At the HSE level, an O vacancy near the interface of SiO2 on the polar faces of 4H-SiC (0.7 Å into the amorphous SiO2 from interface 2, the C face, (000-1), of 4H-SiC against SiO2, at a site bonded to 1 C + 1 Si) (remark: one site in one model; the defect moves or rebonds away from this site) shows a net magnetic moment (spin only) in charge state -2 of 0.00 Bohr magnetons and a shortest C-Si distance across the vacancy in charge state -2 of 3.10 Å.